Calculated properties

When MnIr$_{2}$B$_{2}$ (space group P$\bar{3}$m1) is calculated with DFT-r2SCAN, the bulk modulus is 207 GPa.